First-principles data

formula; space group; case; method; result
SnSb2Te4; R-3m; sheet, 2 layers; rev-vdW-DF2; "mean nearest-neighbor separation 3.078 Å; distance between the outermost atomic planes 25.00 Å; average spacing between adjacent layers 13.87 Å"
BeOs2Si; Fm-3m; (110) surface, 4.1 Å film; DFT (PBEsol); "mean nearest-neighbor separation 2.443 Å; extent of the slab's atomic coordinates along the surface normal 2.245 Å; shortest interatomic distance 2.436 Å"
TaMoN2; P-3m1; (10-10) surface, 10.0 Å film; DFT (PBE); "mean nearest-neighbor separation 2.146 Å; extent of the slab's atomic coordinates along the surface normal 8.799 Å; shortest interatomic distance 2.097 Å"
PtSnS2Se2; Pm; isolated sheet, 3 ML; PBE+D3(BJ); "mean nearest-neighbor separation 2.479 Å; distance between the outermost atomic planes 13.71 Å; average spacing between adjacent layers 5.393 Å"